{"formula": "AcCuZr2N4", "sg": "Cmcm", "xc": "HSE06", "calculated E_gap [eV]": 0.8}
{"formula": "Ta2MoCo", "sg": "P4/mmm", "xc": "r2SCAN", "calculated E_gap [eV]": 0.0}
{"formula": "Ba2Mg7H18", "sg": "P-1", "xc": "r2SCAN", "calculated E_gap [eV]": 4.4}
{"formula": "NiRhVS4", "sg": "Imma", "xc": "HSE06", "calculated E_gap [eV]": 0.7}
{"formula": "Li3HoEr2Te6", "sg": "C2/m", "xc": "HSE06", "remark": "4f levels left out", "calculated E_gap [eV]": 1.6}
{"formula": "Tl2GaTiCl6", "sg": "P-1", "xc": "HSE06", "calculated E_gap [eV]": 2.5}
{"formula": "Cu8ZnAl4", "sg": "Pmm2", "xc": "r2SCAN", "calculated E_gap [eV]": 0.0}
{"formula": "CaBi2RuO6", "sg": "C2", "xc": "HSE06", "calculated E_gap [eV]": 1.7}
{"formula": "Ir3Si2", "sg": "P-3m1", "xc": "r2SCAN", "calculated E_gap [eV]": 0.0}
{"formula": "CH3CeO7S", "sg": "P43", "xc": "r²SCAN+U", "calculated E_gap [eV]": 2.0}
{"formula": "Li2HfS3", "sg": "C2/m", "xc": "HSE06", "calculated E_gap [eV]": 2.6}
{"formula": "tricalcium aluminate (Ca3Al2O6)", "sg": "I4/mmm", "xc": "HSE06", "calculated E_gap [eV]": 4.2}
{"formula": "BaMnRuAs2", "sg": "I-4m2", "xc": "HSE06", "calculated E_gap [eV]": 0.0}
{"formula": "Sr2La3Sn4", "sg": "P21/c", "xc": "r2SCAN", "calculated E_gap [eV]": 0.0}
{"formula": "WCl3", "sg": "P1", "xc": "HSE06", "remark": "In HSE06's run a moment on W fell from 1.29 to 0.24 μB. In many like cases that we examined, a state that kept its moment lay lower in HSE06, so this gap may be a higher state's, and far off", "calculated E_gap [eV]": 0.9}
{"formula": "Cu2SbAs", "sg": "Amm2", "xc": "HSE06", "calculated E_gap [eV]": 0.0}
{"formula": "CaPt(BO3)2", "sg": "R-3", "xc": "HSE06", "calculated E_gap [eV]": 4.1}
{"formula": "CeCdPN", "sg": "R-3m", "xc": "HSE06", "calculated E_gap [eV]": 1.2}
{"formula": "InOAt", "sg": "Pmmn", "xc": "HSE06", "calculated E_gap [eV]": 1.0}
{"formula": "molybdenum disulphide (MoS2)", "sg": "P-6m2", "xc": "HSE06", "calculated E_gap [eV]": 1.8}
{"formula": "La2NCl3", "sg": "Ibam", "xc": "HSE06", "calculated E_gap [eV]": 4.5}
{"formula": "CuCrZrS4", "sg": "Imma", "xc": "HSE06", "calculated E_gap [eV]": 0.9}
{"formula": "MgZrAu", "sg": "P63/mmc", "xc": "r2SCAN", "calculated E_gap [eV]": 0.0}
{"formula": "PrNiIn4", "sg": "Cmcm", "xc": "r2SCAN", "remark": "4f levels left out", "calculated E_gap [eV]": 0.0}
{"formula": "Na2HfTe3O12", "sg": "R-3m", "xc": "HSE06", "calculated E_gap [eV]": 3.5}
{"formula": "BaNdNpO6", "sg": "P-31c", "xc": "HSE06", "remark": "4f levels left out", "calculated E_gap [eV]": 3.2}
{"formula": "RbLa(SO4)2", "sg": "P2/c", "xc": "HSE06", "calculated E_gap [eV]": 7.6}
{"formula": "Cs2AgMnS4", "sg": "Fddd", "xc": "HSE06", "calculated E_gap [eV]": 1.0}
{"formula": "Ag2PbSnF8", "sg": "P2/m", "xc": "HSE06", "calculated E_gap [eV]": 3.7}
{"formula": "BaYMn2O5", "sg": "P4/mmm", "xc": "HSE06", "calculated E_gap [eV]": 0.0}
{"formula": "C14H23NO2", "sg": "P-1", "xc": "r²SCAN+rVV10", "calculated E_gap [eV]": 4.9}
{"formula": "Gd3MgAlS7", "sg": "P63", "xc": "r2SCAN", "calculated E_gap [eV]": 2.6}